- B2 C14 Cs1 Li1 (space group Pmmm): r²SCAN frequency of the softest optical mode at the Brillouin-zone center 23 cm-1, maximum zone-center phonon frequency without the nonanalytic correction 1517 cm-1
- ordered Mg$_{0.25}$Cd$_{0.75}$Te (space group P$\bar{4}$3m): DD-r2SCANH with spin-orbit coupling calculated band-gap energy 2.1 eV